DFT results

r2SCAN meta-GGA predicts that an O atom (bonded to 1 Ga and 2 Zn; 3.96 Å from the defect) at an O vacancy holding one H (charge +1; as H on metal; the missing O was bonded to 3 Ga; nearest metals Ga at 1.9 Å, Ga at 2.4 Å, Ga at 2.8 Å, Zn at 2.9 Å and Zn at 3.4 Å) in non-crystalline Ga-Zn oxide of metal composition Ga:Zn = 1:1 (remark: not checked against measurements; a learned potential made the glass; without the cell's charged background, about 0.2 eV higher per unit of positive charge; with the core hole its sign may differ) has an initial-state contribution to the O 1s binding energy shift from the average over O atoms in the defect-free film of -0.24 eV and an O 1s binding energy shift in the initial-state approximation, relative to the same atom without the defect of 0.09 eV.
PBEsol ΔSCF on r²SCAN+rVV10 geometries gives an O atom (in OH; bonded to H, and to 3 Ti of the surface) of the adsorbed product of the step H2O → OH* + H* (H2O dissociates at a bond to H) on bare Ti(0001) surface (coverage 0.84 per nm²) (remark: its lab check passed, but had no case like this; the product may have lower forms) a binding energy of the O 1s photoemission line (zero at the Fermi level, calibrated using one measured line) of 532.84 eV.
r2SCAN meta-GGA gives cleavage along the (100) plane of MgAl2O4 (No. 227) (spinel structure, cut between atomic planes 0.90 Å apart, with O outermost on one side and Mg on the other) (remark: not checked against measurements; may depend on the slab's thickness) a rigid decohesion energy (sum over both surfaces, no relaxation) of 5.74 J/m^2 and an unrelaxed cleavage energy per broken bond of 1.95 eV.
PBEsol ΔSCF on r²SCAN geometries predicts that a Ti atom (bonded to 1 C at 2.13 Å, 4 Al at 2.68 to 3.00 Å and 1 Hf at 3.19 Å; 2.9 Å from the defect's centre; in the electrode's outer plane) at F on O's site (2.7 Å into the monoclinic HfO2(001) from the electrode's outer plane) in a stack of monoclinic HfO2(001) film with Ti3AlC(001) top and bottom electrodes (remark: atoms' shifts narrowly missed their lab check; one small model of the interface; atoms move off their sites; the stack's own moments are left out) has a Ti 2p3/2 CEBE (zero at EF, scale calibrated to one measured line) of 454.71 eV, a Ti 2p core-electron binding energy (CEBE) minus its mean inside the electrode without the defect of 0.13 eV, an initial-state term of the Ti 2p XPS chemical shift, measured from the mean peak position within the electrode of the model without the defect of 0.27 eV and a final-state (FS) part of the titanium 2p photoemission shift from the average line inside the electrode before the defect is introduced of -0.14 eV.